Computed values

1. Y5SnSe4 (I4/m, #87), (1 0 0) surface, 18.3 Å thick film: r2SCAN calculated band gap 0.0 eV
2. Rh2AsBi (P21/c, #14), (1 0 0) surface, 7.6 Å thick film: r2SCAN+SOC calculated band gap 0.0 eV
3. La2Ni3Ge (P-6m2, #187): r2SCAN calculated band gap 0.0 eV
4. zirconium monosulfide (ZrS) (P4/nmm, #129), (1 0 0) surface, 5.4 Å thick film: HSE03 calculated band gap 0.0 eV [experiment: bulk ZrS (NaCl type, Fm-3m): band gap 0 eV (a metal, no gap)]
5. CsSnF2Br (Cm), (010) surface, 10.7 Å film: LDA calculated band gap 3.1 eV
6. HfTaNb (P3m1, #156): PBEsol calculated band gap 0.0 eV
7. GeBiSbTe4 (P21/m, #11): r2SCANh calculated band gap 0.9 eV [experiment: GeBiSbTe4 (trigonal, R-3m): band gap 0.2 eV]
8. NbRu3Ge2 (P4/mmm, #123): optB88-vdW calculated band gap 0.0 eV
9. MgZr3Ir2NiAlGa (Pm, #6): HISS calculated band gap 0.0 eV
10. caesium uranate (Cs2UO4) (I4/mmm, #139), (1 0 0) surface, 4.4 Å thick film: HSE06 calculated band gap 3.6 eV
11. CsLiHgF6 (P312, #149), (11-20) surface, 10.9 Å thick film: LDA (remark: doubtful: the cells may differ in a second way, such as a distortion that only some of them made, so their differences needn't come from the stated change) calculated band gap 0.2 eV
12. HfSnSe4 (P21/m), sheet, 2 layers: HSE06+D3 calculated band gap 1.3 eV